Simulation summary

* ZnCdSi2O6 (No. 146): DFT-PBE calculated band gap 3.09 eV
* AlInCu2Se4 (No. 164): DFT-PBEsol calculated band gap 0.39 eV